Calculated properties

Task: estimate the r2SCAN+rVV10 result for Sn2MgBr6 (C2/m).
Answer: hole eff. mass (3° from a) 0.96 m₀, m*_h,b 1.0 m₀ and effective hole mass along a direction tilted 3° from the normal to the a–b plane 5.0 m₀

Q: What does r2SCAN+rVV10 give for Au2HgS2 (C2/m)?
A: The hole eff. mass (3° from a) is 0.41 m₀, the m*_h,b is 0.88 m₀ and the effective hole mass along a direction tilted 3° from the normal to the a–b plane is 4.4 m₀.

Task: estimate the r²SCAN result for K5CuO5C (Aem2).
Answer: hole effective mass along the c axis 3.6 m₀, m*_h,b 26 m₀ and hole effective mass along the a axis 44 m₀

Task: estimate the r2SCAN+rVV10 result for NaTlI2 (R-3m).
Answer: in-plane (ab) hole effective mass 1.1 m₀ and hole effective mass along the c axis 0.37 m₀

Task: estimate the r2SCAN+U result for RhCoCa3O6 (P-1).
Answer: hole effective mass at 13° from the c axis 5.1 m₀, hole effective mass at 21° from the normal to the ac plane 7.8 m₀ and hole eff. mass (17° from a) 11 m₀

Q: What does r2SCAN+U+rVV10 give for Mn2Br3Cl (C2/m)?
A: The m*_h,b is 0.66 m₀ and the hole effective mass along the c axis is 11 m₀.

Q: What does r2SCAN+rVV10 give for SrInAlTe4 (P4/nbm)?
A: The in-plane (ab) hole effective mass is 0.55 m₀ and the hole effective mass along the c axis is 1.2 m₀.

Task: estimate the r2SCAN+rVV10 result for C14H14CuN8O12 (P-1).
Answer: hole eff. mass (22° from a) 39 m₀ and hole effective mass at 22° from the normal to the ac plane 50 m₀

Task: estimate the r²SCAN result for Sr7H12Cl2 (P-6).
Answer: in-plane (ab) hole effective mass 24 m₀ and hole effective mass along the c axis 1.7 m₀

Task: estimate the r²SCAN result for BaGaB4O8(OH)·H2O (P-1).
Answer: hole effective mass at 16° from the normal to the ac plane 5.0 m₀, hole effective mass at 4° from the c axis 8.4 m₀ and hole eff. mass (16° from a) 23 m₀

Q: What does r2SCAN+rVV10 give for ZrHgTl2Cl6 (R3)?
A: The in-plane (ab) hole effective mass is 11 m₀ and the hole effective mass along the c axis is 4.7 m₀.

Q: What does r²SCAN give for Sn4BiGd3O14 (R-3m)?
A: The in-plane (ab) hole effective mass is 4.5 m₀ and the hole effective mass along the c axis is 1.3 m₀.

Task: estimate the r2SCAN+rVV10 result for OsOF4 (P21/c).
Answer: m*_h,b 7.4 m₀ and hole effective mass along the c axis 12 m₀

Q: What does r2SCAN+U give for Ba4Mn3AmO12 (R-3m)?
A: The in-plane (ab) hole effective mass is 14 m₀.

Q: What does r²SCAN give for Nb2SrNaO6F (I-4m2)?
A: The in-plane (ab) hole effective mass is 0.99 m₀.

Q: What does r2SCAN+rVV10 give for C10H19N2O5P (P-1)?
A: The hole eff. mass (5° from a) is 5.0 m₀, the hole effective mass at 15° from the normal to the ac plane is 20 m₀ and the effective hole mass along a direction tilted 2° from the normal to the a–b plane is 41 m₀.

Q: What does r2SCAN+U+rVV10 give for VI2Br (C2/m)?
A: The [101] hole mass is 0.44 m₀, the m*_h,b is 0.95 m₀ and the [10−1] hole mass is 6.1 m₀.

Q: What does r2SCAN+rVV10 give for K2UTiTe4 (P2/m)?
A: The m*_h,b is 0.65 m₀ and the hole eff. mass (2° from a) is 4.1 m₀.

Task: estimate the r²SCAN result for Ca3Er2PuN6 (C2/m).
Answer: hole eff. mass (4° from a) 0.88 m₀, m*_h,b 1.0 m₀ and effective hole mass along a direction tilted 4° from the normal to the a–b plane 3.7 m₀

Q: What does r²SCAN give for alpha-hafnium(IV) fluoride?
A: The in-plane (ab) hole effective mass is 2.9 m₀.

Task: estimate the r2SCAN+rVV10 result for Sr3As2F (C2/c).
Answer: m*_h,b 0.77 m₀, m* of holes at 31° from the normal to (100) 1.2 m₀ and effective hole mass 10° away from the [10−1] direction 7.5 m₀

Task: estimate the r²SCAN result for ReCuSr2O6 (C2/m).
Answer: m* of holes at 2° from the normal to (100) 0.64 m₀, hole effective mass at 2° from the c axis 1.7 m₀ and m*_h,b 1.8 m₀

Task: estimate the r2SCAN+rVV10 result for U3Tl3LiS8 (R-3m).
Answer: in-plane (ab) hole effective mass 3.6 m₀

Q: What does r²SCAN give for CsB3H8 (caesium octahydrotriborate) (Cmcm)?
A: The hole effective mass along the c axis is 1.7 m₀, the hole effective mass along the a axis is 3.9 m₀ and the m*_h,b is 38 m₀.

Q: What does r2SCAN+U give for Cu2Ti3Nb(PO4)6 (R3)?
A: The hole effective mass along the c axis is 33 m₀.

Q: What does r2SCAN+rVV10 give for SnH2F4 (Cc)?
A: The effective hole mass 4° away from the [101] direction is 2.3 m₀, the m*_h,b is 5.7 m₀ and the effective hole mass 21° away from the [10−1] direction is 6.3 m₀.

Q: What does r²SCAN give for Mg2Ge3O8 (C2/m)?
A: The m*_h,b is 2.8 m₀, the m* of holes at 23° from the normal to (100) is 4.4 m₀ and the hole effective mass at 23° from the c axis is 11 m₀.

Q: What does r2SCAN+rVV10 give for PuAgFrSe3 (Cmcm)?
A: The hole effective mass along the c axis is 0.74 m₀ and the hole effective mass along the a axis is 4.1 m₀.

Q: What does r2SCAN+rVV10 give for Rb4BiNp3S8 (R-3m)?
A: The in-plane (ab) hole effective mass is 1.1 m₀ and the hole effective mass along the c axis is 22 m₀.

Q: What does r2SCAN+U give for LTT NiNd2O4?
A: The in-plane (ab) hole effective mass is 0.79 m₀.

Task: estimate the r²SCAN result for K2(H2O2)(C2O4) (C2/c).
Answer: hole effective mass along the a axis 11 m₀ and m*_h,b 17 m₀

Task: estimate the r²SCAN result for CdCa4O5 (C2/m).
Answer: m*_h,b 3.0 m₀, hole effective mass at 2° from the c axis 3.1 m₀ and m* of holes at 2° from the normal to (100) 3.7 m₀